According to LAK on r²SCAN geometries, a Ga atom (bonded to 4 O at 1.84 to 1.88 Å) in amorphous InGaZnO4 of low density (5.53 g/cm³) (defect-free, quenched sample 6) (remark: such values missed their lab check; a learned potential made the glass) has a nuclear quadrupole coupling constant C_Q of ⁷¹Ga of -13.5 MHz.
At the r²SCAN level, a Ga atom (bonded to 4 O and 1 H; to 5 O without the defect; 1.78 Å from the defect) at an O vacancy holding two H (charge +2; as one H on metal and a hydroxyl; the missing O was bonded to 3 Ga; nearest metals Ga at 1.8 Å, Ga at 1.8 Å, Ga at 2.6 Å, Ga at 3.1 Å and Ga at 3.5 Å) in Ga2O3 with an amorphous structure (remark: such values missed their lab check; a learned potential made the glass) shows a nuclear quadrupole coupling constant C_Q of ⁷¹Ga of -11.8 MHz and an electric field gradient asymmetry parameter of 0.08.
At the LAK on r²SCAN geometries level, a Ga atom (bonded to 4 O at 1.83 to 1.91 Å) in amorphous In-Ga-Zn oxide (In:Ga:Zn = 1:3:2) (defect-free, quenched sample 2) (remark: such values missed their lab check; a learned potential made the glass) shows a nuclear quadrupole coupling constant C_Q of ⁷¹Ga of -14.8 MHz.